[WC] L10 NiFe (110) surface, 5.2 Å thick layer: density of states within about 0.2 eV of the Fermi energy = 1.018 states/eV per atom, spin polarisation near the Fermi level = -63.19 %, max. atomic spin moment ms = 3.007 μB